Simulation summary

compound, symmetry, method, remark, result, experiment
weberite GaNiNa2F7, -, r2SCAN+U, -, total magnetic moment per atom 0.00 μB/atom, -
SrFeReN4, P-42c, r2SCAN, -, density 6.07 g cm⁻³; energy relative to competing phases 173 meV/atom; atomization energy per atom 5.10 eV/atom, -
tetragonal Cs2TeI4, P4/mmm, r2SCAN+rVV10, -, density 4.19 g cm⁻³; energy relative to competing phases 53 meV/atom; atomization energy per atom 2.49 eV/atom, -
trigonal Pb4NdSb4, P-3m1, r2SCAN+rVV10, 4f moments left out, total magnetic moment per atom 0.00 μB/atom, -
rhombohedral HgBaO2, R-3m, HSE06, -, formation energy from the elements -1.66 eV/atom, -
CsAlTe2, I4/mcm, HSE06, -, calculated bandgap 2.78 eV, -
cubic AlZnNi2, Fm-3m, PBE, -, density 7.20 g cm⁻³; atomization energy per atom 3.96 eV/atom; DOS at the Fermi level 0.53 per eV per atom, -
orthorhombic CrCsCl3, Cmcm, r2SCAN+U, -, density 3.37 g cm⁻³; energy relative to competing phases 13 meV/atom, -
TiO2(H), -, r2SCAN+U, -, calculated direct gap E_g^dir 3.20 eV, "TiO2 (anatase, I41/amd): smallest direct gap = 3.5 eV"
hexagonal Ga5AgGd3, P-62m, r2SCAN, -, calculated bandgap 0.00 eV, -
orthorhombic CrV2C2, Cmcm, r2SCAN, -, maximum atomic magnetic moment μ_max 0.61 μB; magnetic polarization J 0.00 T; abs(P(E_F)) 0.0 %; magnetic energy difference ΔE = E_other − E_FM (lowest-energy other order) -6 meV per magnetic atom, -
orthorhombic PtV3B4, Pmmm, PBE, -, shear modulus of elasticity 150.4 GPa; modulus of elasticity 379 GPa, -